Computed values

compound	symmetry	case	theory	remark	result
ML AlS (GaSe prototype) atop polar ML α-In₂Se₃	-	2×2 on √3×√3 cells, rotated by 30°, the polar layer strained to fit, the polar layer's dipole away from GaSe-type AlS, which lies on its sixfold side	rev-vdW-DF2	not checked against measurements	VBM energy with the top-side vacuum level set to zero -6.251 eV; conduction band minimum relative to the top vacuum level -5.665 eV
anatase-phase TiO₂ with 1 Ti replaced by Be and 2 O replaced by F in a cell of 16 formula units	-	lowest in energy of the arrangements tried, cell shape and volume relaxed	r2SCAN+rVV10	this method missed its lab check; the rutile cell is partly reconstructed; the rutile cell can't hold a distortion that may lower it; these methods wrongly put other TiO2 phases below rutile	energy with the rutile phase taken as zero 22.8 meV per formula unit
hexagonal LiYGa₄	P6̄m2	structure optimized with r2SCAN	PBEsol	-	ρ₀λ product along a (constant mean free path approximation) 62.7 ×10⁻¹⁶ Ω m²; resistivity–mean free path product for transport along c, constant-λ approximation 95.8 ×10⁻¹⁶ Ω m²; ρ×λ figure of merit (constant mean free path, from the isotropic average of the conductivity tensor) 70.9 ×10⁻¹⁶ Ω m²
amorphous-phase InGaZnO₄	-	Ga atom (bonded to 4 O; 2.54 Å from the defect) at an O vacancy holding two H (charge +2; as one H on metal and a hydroxyl; the missing O was bonded to 3 In and 1 Ga; nearest metals In at 2.1 Å, In at 2.2 Å, Ga at 2.3 Å, In at 2.4 Å and Ga at 3.4 Å)	r2SCAN	such values missed their lab check; a learned potential made the glass; the sign means little, as η is near 1	⁷¹Ga quadrupole coupling C_Q (eQV_zz/h) 20.8 MHz; quadrupole asymmetry parameter η 0.94
α-Al₂O₃	R3̄c	C replacing Al (C_Al), charge +3, spin 1, about C1 symmetry, nucleus: Al with 6 O at 1.83 to 1.99 Å, 1.85 Å from the atom with the most spin	HSE06	the isotropic part lacks core polarization	aluminum-27 A-tensor principal value closest to zero -13.0 MHz; aluminum-27 A-tensor principal value ranked second by magnitude -14.6 MHz; largest-magnitude principal component of A(²⁷Al) -15.2 MHz
an O vacancy with added H near the interface of amorphous HfO2 on amorphous SiO2	-	1.2 Å into the amorphous HfO2 from interface 1	TASK	one site in one model; the passivant doesn't stay bonded at the defect; includes a wider rearrangement of the stack; the same calculation in HSE06 missed its lab check	Fermi level above the amorphous HfO₂ VBM at which charge states +3 and +1 have equal formation energy 2.55 eV
reaction CoCp2* → Co(Cp)* + (Cp)* on Al/Co-terminated CoAl(110)	-	-	harmonic transition-state theory on r2SCAN+rVV10//rev-vdW-DF2	the same calculation in rev-vdW-DF2 missed its lab check on barriers; the energy of spin polarization is rev-vdW-DF2's; the saddle has no imaginary mode on a rigid slab; DFT didn't follow the whole path; the slab's lower magnetic state isn't used	log10(k_rev/s⁻¹) at 300 °C, per site at unit coverages -8.8
OH-terminated α-cristobalite SiO₂(101), 4.9 single SiOH/nm²	-	reaction O-H* + MoOCl4 → O-MoOCl3* + HCl (first ligand exchange), A = 1.63 nm² per surface cell	ωB97M-V//r2SCAN+rVV10	r2SCAN+rVV10 missed its lab check on barriers	activation energy from the adsorbed state 0.75 eV; apparent barrier referenced to separated reactants -0.22 eV; activation energy of the reverse reaction starting from the adsorbed products 0.58 eV; overall energy barrier including desorption (largest rise from any state to a later one) 0.80 eV
ordinary bond between two C atoms close to where SiO₂ meets the polar faces of 4H-SiC (interface model 4)	-	1.1 Å into the 4H-SiC from interface 1, the Si face, (0001), of 4H-SiC against SiO2, total charge 0, reaction: C-C + H2 → C-H + H-C	HISS + transition-state theory with a kT/h prefactor	one path at one site in one model; not checked against measurements	log10 of the forward rate constant (s⁻¹) from the ZPE-corrected barrier at 125 °C -32.0; log10 of the forward rate constant (s⁻¹) from the ZPE-corrected barrier at 400 °C -13.4; log10 of the ZPE-corrected reverse rate constant in s⁻¹ at 125 °C -35.2; log10 of the ZPE-corrected reverse rate constant in s⁻¹ at 400 °C -15.3
dissociative (e,2e) reaction of gas-phase ZnCl(OSiH₃) leading to neutral ZnCl and structurally rearranged SiH₃O⁺	-	-	B2GP-PLYP-D3(BJ)//ωB97X-D3(BJ)	not checked against measurements	thermochemical threshold E_th(0 K) 10.55 eV
dissociation of adsorbed BF₂ into adsorbed BF and F on Rh(111)	-	-	rev-vdW-DF2	-	TS F···B distance (bond cleavage) 2.23 Å; magnitude of the imaginary vibrational wavenumber at the saddle point, slab kept rigid 244 cm⁻¹; net Bader charge of the adsorbate at the transition state -0.27 e; zero-point energy correction to the forward activation energy -0.06 eV
clean TiN(100) surface	-	reaction pyridine → C5H4N* + H* (by C-H scission, with the H going to the surface's N), 1.16 nm² supercell, gas pressure 10 Pa	transition-state theory on rev-vdW-DF2//r2SCAN+rVV10	this method missed its lab check on sticking probabilities; its electronic state is in doubt; with estimated vibrations	base-10 logarithm of the unimolecular rate constant from the adsorbed state in s⁻¹ at 250 °C 4.2
HCl-induced Si–Si bond scission in the silicon model cluster SiH₂(SiH₃)–SiH₃ in the aqueous phase	-	3 additional explicit water molecules, 1 M preassociated etchant, direct pathway without adduct formation	ωB97M-V/C-PCM//B3LYP-D4	this method missed its lab check	ΔG of the reactant complex vs. separated reactants (25 °C) 35.7 kJ/mol; Gibbs energy of the transition state relative to the separated reactants (Si-Cl forms, Si-Si breaks and H transfer, 25 °C) 131.1 kJ/mol; G_rel of the product complex (25 °C, reference: infinitely separated reactants) -35.6 kJ/mol
isolated system of one neutral yttrium atom and one neutral antimony atom	-	lowest electronic state found, head-on collision, vs. center-of-mass energy	scalar-relativistic MP2	not checked against measurements	classical turning point at 3000 eV 0.4932 Å
perfect crystal of bcc Mo	-	stretched perpendicular to the (321) plane at 0 K, zero lateral and shear strain, smallest unit cell, which cannot slip, positive values tensile	r2SCAN	-	normal stress σ at a strain of 0% -0.1 GPa; normal stress σ at a strain of 3% 11.5 GPa; normal stress σ at a strain of 6% 20.7 GPa; normal stress σ at a strain of 9% 27.9 GPa; normal stress σ at a strain of 12% 33.3 GPa; normal stress σ at a strain of 15% 37.1 GPa
amorphous phase of In-Ga-Zn-O with 10:1:1 cation stoichiometry	-	Ga atom (with a share of the trapped electrons; neighbours O at 1.85 and 1.86 Å; nearest metal In at 2.90 Å; 2.86 Å from the defect) at an O vacancy holding one H (charge -1; as H on metal; the missing O was bonded to 3 In; nearest metals In at 2.1 Å, In at 2.2 Å, In at 2.4 Å, Ga at 2.9 Å and In at 3.5 Å)	HSE06 on r2SCAN geometries	such values missed their lab check; a learned potential made the glass; it may ionize in a larger cell; metals trap two of the electrons, and in HSE06 such forms are almost never as stable as charge +1; includes a lasting rearrangement of the glass	⁷¹Ga quadrupole coupling C_Q (eQV_zz/h) 53.3 MHz; quadrupole asymmetry parameter η 0.04
gaseous CoCp2	-	name: bis(cyclopentadienyl)cobalt	PBE0-D3(BJ)//ωB97X-D3(BJ)	the double hybrid and the other functionals disagree; a ground state's spin is unsure	ionization energy without geometry relaxation 5.68 eV; first adiabatic ionization energy 5.49 eV
diffusion of the Mo vacancy along the coincidence interface of tetragonal MoSi2(110) with Si-terminated 3C-SiC(111)	-	near-coincidence 4:9 cell, rotated through 0.1°, SiC layer under -2% and -2.3% in-plane strain	PBEsol	the same calculation in r2SCAN missed its lab check; an idealized interface; may depend on the cell's width	migration energy along [1̄11] 3.91 eV; migration activation energy in-plane, at right angles to [1̄11] 4.09 eV; excess migration barrier over bulk for the easiest direction -1.71 eV; migration barrier in the easiest direction minus the bulk's, plus the segregation energy -3.02 eV
reaction Ru(PhEt)* → Ru(cyclo[C(CH2CH2)CHCHCHCHCH])* + H* on Ru(10-15)	-	PhEt: ethylbenzene	harmonic transition-state theory on rev-vdW-DF2	this method missed its lab check on barriers	log10(k_1/s⁻¹), forward step, T = 200 °C 9.3; log10(k_1/s⁻¹), forward step, T = 300 °C 9.9; log10(k_1/s⁻¹), forward step, T = 400 °C 10.3; log10(k_rev/s⁻¹) at 300 °C, per site at unit coverages 6.3
the gas-phase dissociative ionization e⁻ + GeS2 → GeS⁺ + S + 2 e⁻	-	-	B2GP-PLYP-D3(BJ)//ωB97X-D3(BJ)	not checked against measurements	thermochemical threshold E_th(0 K) 12.61 eV
bare (111)-oriented platinum surface	-	Cl atom (in Cl2MoO; bonded to Mo; one of 2 alike) of the adsorbed product of the step MoO2Cl2 → MoOCl2* + O*, 0.94 nm⁻² coverage	PBEsol ΔSCF on r2SCAN+rVV10 geometries	its lab check passed, but had no case like this; the program warned about the relaxation's electronic state; the product may have lower forms	Cl 2p3/2 binding energy (referenced to the Fermi level, calibrated to one measured line) 197.98 eV
gas-phase ion-pair formation e⁻ + PH(iPr) → PH⁻ + iPr⁺ + e⁻	-	-	PBE0-D3(BJ)//ωB97X-D3(BJ)	not checked against measurements	thermochemical threshold E_th(0 K) 9.01 eV
amorphous phase of In-Ga-Zn-O with 1:3:2 cation stoichiometry	-	Ga atom (bonded to 4 O; 3.29 Å from the defect) at an O vacancy holding two H (charge 0; as two H on metals; the missing O was bonded to 1 In, 1 Ga and 2 Zn; nearest metals Zn at 1.7 Å, Ga at 1.9 Å, Zn at 2.3 Å, In at 2.4 Å and Zn at 3.5 Å)	LAK on r2SCAN geometries	such values missed their lab check; a learned potential made the glass	⁷¹Ga quadrupole coupling C_Q (eQV_zz/h) 8.6 MHz
GaN(0001)–Al₂O₃ interface structure	-	O atom (bonded to 3 Al at 1.72 to 1.85 Å; 4.4 Å from the defect's centre; 5.1 Å into the amorphous Al2O3 from the interface at the Ga face (0001) of GaN) at an O vacancy (charge +2; 3.6 Å into the amorphous Al2O3 from the interface at the Ga face (0001) of GaN) in a stack	HSE06 ΔSCF	atoms' shifts narrowly missed their lab check; one small model of the interface; the glass has partly ordered; includes a wider rearrangement of the stack	O 1s CLS vs. the same atom with the defect absent 0.93 eV
fluorine-terminated m-ZrO₂(1̄11) with a F surface density of 18.0 nm⁻²	-	ligand transfer F* + GaCl3 → Cl* + GaFCl2, which hands Cl to a top Zr atom (originally bonded to 5 F and 3 O), surface area of 1.33 nm² per cell	r2SCAN+rVV10	other bonds change too; the starting site has a lower form; the surface is metastable, as it has a lower form	ZPVE correction to the activation barrier from the adsorbed state -0.01 eV; ZPE(TS) − ZPE(separated reactants) 0.01 eV; zero-point energy correction to the reaction energy, from separated reactants to separated products -0.01 eV
slab model of the monoclinic HfO₂ (100) surface (P21/c, free-standing, 6 cation layers)	-	with 2 adsorbed HCl per face in a 27 Å² surface unit cell	r2SCAN+rVV10	not checked against measurements	surface stress σ_s parallel to the 5.18 Å side of the cell (+ tensile, − compressive) -3.03 N/m; surface stress perpendicular to the 5.18 Å cell edge (tensile positive) 0.64 N/m; magnitude of the shear component of the surface stress along the 5.18 Å axis 0.01 N/m
aqueous conversion of [Sr(NO3)(H2O)8]⁺ (capped square antiprismatic, singlet, ligand bound by 1 O) to [Sr(NO3)(H2O)6]⁺ (dodecahedral, singlet, ligand bound by 2 O)	-	balanced by liquid water; ligand, in any protonation state: nitrate	ωB97M-V/SMD//B3LYP-D4 with no outer waters	not checked against measurements	ΔG⦵ at 25 °C -13.2 kJ/mol
amorphous Si3N4 with 4.3 NH2 and 4.3 NH per nm²	-	reaction N-H* + Ru(C6H6)(chd) → N-Ru(C6H6)(chd·H)* (Ru(C6H6)(chd) = (benzene)(1,3-cyclohexadiene)ruthenium) at a full inhibitor layer of acetylacetone (enol) (bound by Hacac + NH2* → C5H7O2* + NH3; 3.4 per nm²), 1.16 nm² cell, gas at 10 Pa	transition-state theory on rev-vdW-DF2//r2SCAN+rVV10	not checked against measurements; from a constrained structure, not a true saddle; its edge-sharing tetrahedra may be unusually reactive; one patch of a glass that a learned potential made; the final products' energy is unknown; the slab has a lower form; with estimated vibrations	log10 of the net rate per site in s⁻¹ at 150 °C, ignoring competing reactions -67.9; log10 of the net rate per site in s⁻¹ at 250 °C, ignoring competing reactions -55.1; log10 of the net rate per site in s⁻¹ at 350 °C, ignoring competing reactions -46.3
amorphous MoO3 with 4.1 OH per nm² (a model of molybdenum's native oxide)	-	reaction [C4H9O3P]H* + HfCl4 → [C4H9O3P]HfCl3* + HCl at a full inhibitor layer of butylphosphonic acid (bound by BuPO3H2 + OH* → PC4H10O3* + H2O; 3.4 per nm²), 1.46 nm² cell	ωB97M-V//r2SCAN+rVV10	not checked against measurements; a chelated product may be lower; one patch of a glass that a learned potential made	reaction energy before product desorption, relative to the separated reactants -1.54 eV; net reaction energy with reactants and products at infinite separation -1.31 eV
cleavage of the VF–O bond in gas-phase VOF	-	-	r2SCAN-D4//ωB97X-D3(BJ)	not checked against measurements	bond dissociation energy at 0 K 6.45 eV
gas-phase negative ion formation via e⁻ + ZrS₂ → ZrS⁻ + S	-	-	B2GP-PLYP-D3(BJ)//ωB97X-D3(BJ)	not checked against measurements; spin-contaminated	thermochemical threshold E_th(0 K) 3.88 eV
gaseous IrCp(CNMe)	-	name: (cyclopentadienyl)(methyl isocyanide)iridium	ωB97M-V//ωB97X-D3(BJ)	a ground state's spin is unsure	E(cation//cation) − E(cation//neutral) -0.30 eV; anion relaxation energy (E_relaxed − E_neutral geometry) -0.76 eV